First-principles data

r²SCAN predicts that the Zr<sub>2</sub>Ir<sub>2</sub>Zn (1 1 2) surface (Immm) has a surface energy per unit area of 1.70 J/m².

r²SCAN predicts that the LiNi<sub>2</sub>Si (1 1 0) surface (Fm-3m) (NM calculation) has a surface energy per unit area of 1.41 J/m².

r2SCAN+rVV10 predicts that the Mo<sub>2</sub>OsB<sub>2</sub> (0 1 0) surface (Pnnm) has a surface energy per unit area of 3.32 J/m².

r²SCAN gives the (100) surface of MgO (Fm-3m) a surface energy per unit area of 1.09 J/m². In experiments on it, the surface energy is 1.15 J/m² (single crystal, (100) face, 298 K, in air, cleavage).

r²SCAN predicts that the ScAuGe (20-23) surface (P6<sub>3</sub>mc) has a surface energy per unit area of 1.35 J/m².

r2SCAN+rVV10 predicts that the ZrIn<sub>3</sub> (1 1 2) surface (I4/mmm) has a surface energy per unit area of 1.24 J/m².

r2SCAN+rVV10 predicts that the (111) surface of LiRhAl2 (Fm-3m) has a surface energy per unit area of 1.55 J/m².

r²SCAN predicts that the ScAuSi (10-12) surface (P-6m2) has a surface energy per unit area of 1.42 J/m².

r2SCAN+rVV10 gives the (10-17) surface of β-MoB2 (R-3m) a surface energy per unit area of 3.22 J/m².

r2SCAN+rVV10 gives the Ba<sub>2</sub>CuO<sub>2</sub>Cl (10-11) surface (R-3m) a surface energy per unit area of 0.70 J/m².

r²SCAN gives the (105) surface of Sc2Au3 (I4/mmm) a surface energy per unit area of 1.38 J/m².

r2SCAN+rVV10 gives the D022 titanium trialuminide (1 1 0) surface a surface energy per unit area of 2.07 J/m².